Calculated properties

Q: What does PBEsol on HSE06 geometries give for B on Al's site next to interstitial N in wurtzite AlN (P63mc) (charge +1, spin 1, about Cs symmetry, nucleus: Al with 4 N at 1.84 to 2.02 Å, 2.02 Å from the atom with the most spin) (remark: the ground state is unsure; the isotropic part lacks core polarization)?
A: The isotropic ²⁷Al hyperfine coupling a is 5.16 MHz and the axial ²⁷Al hyperfine coupling b (A∥ = a + 2b) is 2.29 MHz.